Calculations on the reaction Ni(iPr-dad)2(g) + 12 H2O2(g) → Ni(s) + 12 CO2(g) + 4 HCN(g) + 26 H2(g) (iPr-dad: 1,4-diisopropyl-1,4-diazabutadiene) with RPBE//rev-vdW-DF2 (remark: this method missed its lab check, putting depositions too far uphill) yield an electronic reaction energy of -24.37 eV, a reaction free energy with each gas at 1 bar (200 °C) of -47.32 eV, a reaction free energy with each gas at 1 bar (300 °C) of -50.97 eV and a reaction free energy with each gas at 1 bar (400 °C) of -54.66 eV.
Calculations on the reaction RuCp2* + H* → Ru(Cp)* + CpH* on Ru(10-15) with harmonic transition-state theory on rev-vdW-DF2 (remark: this method missed its lab check on barriers; an adsorbate's ring lies on the surface, and has nearly left its metal; only an estimate, as no saddle converged) yield a log10 of the backward rate constant in s⁻¹ (300 °C, per site at unit coverages) of -7.9.